With PET-OMat-S (machine-learned potential), we obtain for hexagonal Ni2Si (remark: without LO-TO splitting) a highest phonon wavenumber at q = 0 (without LO–TO splitting) of 400 cm^-1.

Calculations on wurtzite ZnO (space group P63mc) (+2.4% biaxial strain in the (10-10) plane, other dimensions held) with PBEsol yield a frequency of the lowest Γ-point optical mode (negative values denote imaginary frequencies) of 93.22 cm^-1.

With r²SCAN, we obtain for hexagonal Ti2PtPdIn2 (space group P-6m2, No. 187) a computed VBM–CBM gap of 0.00 eV.

Calculations on cubic NaCaIrH6 (space group F-43m, No. 216) with r²SCAN yield a volume of 10.3 Å³ per atom.

Calculations on orthorhombic RbCsNa2SeS (space group Imm2, No. 44) with PBEsol (remark: without LO-TO splitting) yield a highest phonon wavenumber at q = 0 (without LO–TO splitting) of 216 cm^-1.

With PBEsol+DMFT, we obtain for Heusler TaCo2Ga (-3.6% (001) biaxial strain) a largest long-lived d-shell local moment in the paramagnetic state of 0.430 μ_B, a largest equal-time local magnetic moment of any d shell of 1.443 μ_B and a mass enhancement m*/m of 1.729.

With PBEsol, we obtain for rhombohedral CsAsTe2 (space group R3m, No. 160) (remark: without LO-TO splitting) a highest phonon wavenumber at q = 0 (without LO–TO splitting) of 180 cm^-1.

With r²SCAN, we obtain for cubic Ba2LuPO6 (space group Fm-3m, No. 225) an avg. NN distance rNN of 2.016 angstrom, a cell length a of 7.965 angstrom and a ⟨dNN⟩ (P site, 6-fold coordination) of 1.754 angstrom.

With SOGGA, we obtain for trigonal Cd2Hg4STe5 (space group P3m1, No. 156) a frequency of the lowest Γ-point optical mode (negative values denote imaginary frequencies) of 14.82 cm^-1.

With PBEsol, we obtain for tetragonal TiNiRu5 (space group P4/mmm, No. 123) an E_form of 0.25 eV atom⁻¹.

With mBJ, we obtain for monoclinic Ga3AlP3N (space group Pm, No. 6) a hole effective mass mh* harmonically averaged over directions of 0.379 m₀.

With MACE-MPA-0 (machine-learned potential), we obtain for tetragonal CdIr2Ge2 (space group I4/mmm, No. 139) (remark: without LO-TO splitting) a highest phonon wavenumber at q = 0 (without LO–TO splitting) of 272 cm^-1.

With HSE06, we obtain for rhombohedral K2PbSe2O8 (space group R-3m, No. 166) a computed VBM–CBM gap of 5.30 eV.

With PBEsol, we obtain for tetragonal MgHgTe2 (space group P-4m2, No. 115) (+1% (001) biaxial strain) (remark: without LO-TO splitting) a highest phonon wavenumber at q = 0 (without LO–TO splitting) of 244 cm^-1.

With rVV10, we obtain for rhombohedral Ge3SeS5 (space group R3, No. 146) (remark: without LO-TO splitting) a highest phonon wavenumber at q = 0 (without LO–TO splitting) of 350 cm^-1.

Calculations on tetragonal V2MoCu (space group P4/nmm, No. 129) with r²SCAN yield a volume of 13.4 Å³ per atom.